LDA predicts that ScCo6Ge6 (space group P6/mmm) has a mean atomic volume of 12.3 Å3/atom.